{"compound": "Co3Ti3SbTe3", "space_group": "R3m", "method": "HSE06", "calculated energy band gap [eV]": 0.60}
{"compound": "Dy2TeS2", "space_group": "P-3m1", "method": "r²SCAN", "remark": "4f levels left out", "calculated energy band gap [eV]": 1.93}
{"compound": "CsPbAlTe3", "space_group": "Cmcm", "method": "r²SCAN", "cell volume per atom [A^3/atom]": 40.0}
{"compound": "Na6CuF8", "space_group": "P-6m2", "method": "r²SCAN", "cell volume per atom [A^3/atom]": 12.5}
{"compound": "CuZnVSe4", "space_group": "I-4", "method": "r2SCAN+rVV10", "shear modulus μ [GPa]": 17.9, "Young's modulus [GPa]": 46.9}
{"compound": "LiVMoO6", "space_group": "Cm", "method": "r²SCAN", "mass per unit volume [g cm⁻³]": 3.96, "energy above the lowest-energy combination of other phases [meV atom⁻¹]": 11, "crystal binding energy relative to isolated atoms [eV per atom]": 5.53}
{"compound": "KCoF4", "space_group": "P4/mbm", "method": "r2SCAN+U", "cell volume per atom [A^3/atom]": 14.4}
{"compound": "Ti2Fe2H", "space_group": "Pmma", "method": "r²SCAN", "cell volume per atom [A^3/atom]": 11.3}